compound & space group & system & functional & volume [Å³ per atom] \\
\hline
Ti2Se3 & R-3c & +1% biaxial strain in the (0001) plane & HSE06 hybrid DFT & 21.1 \\
Ta₂WMoC₂ & Pm & - & DFT (PBEsol) & 12.9 \\